{"formula": "Hf3Te4", "sg": "C2/m", "xc": "r²SCAN+rVV10", "d_NN(Hf–Te) [angstrom]": 2.84}
{"formula": "Na2Ag2ThSe4", "sg": "C2/m", "xc": "r²SCAN+rVV10", "formation energy from the elements [eV atom⁻¹]": -1.18}
{"formula": "Sc2Rh4GeSi", "sg": "Amm2", "xc": "r2SCAN", "d_NN(Rh–Si) [angstrom]": 2.43, "d_NN(Rh–Ge) [angstrom]": 2.50, "d_NN(Sc–Rh) [angstrom]": 2.78}
{"formula": "Sr2Ir2Ga2B", "sg": "C2/m", "xc": "r2SCAN", "ρ × λ (worst axis) [×10⁻¹⁶ Ω m²]": 38.1}
{"formula": "Ce2Zn5Sn", "sg": "Cmcm", "xc": "r2SCAN", "real part of the dielectric function at 633 nm": -1.7, "Im(ε) at 633 nm": 19}
{"formula": "Rb2CdNiF6", "sg": "Fm-3m", "xc": "r²SCAN+U shifted to the HSE06 gap", "n(0)": 1.53, "high-frequency dielectric constant": 2.33, "n at 589 nm": 1.54, "ν_d": 74, "E_onset (direct absorption, α = 1/μm) [eV]": 6.21, "calculated absorption threshold measured from the band-gap energy [eV]": 0.75}
{"formula": "Y3RuPt2", "sg": "P4/mmm", "xc": "r2SCAN", "cell volume per atom [A^3/atom]": 20.5}
{"formula": "YPd12Sn3", "sg": "P4/mmm", "xc": "r2SCAN", "CIELAB lightness L*": 84, "redness (a*)": -3, "CIELAB b*": 6, "CIE 1976 a,b chroma": 7}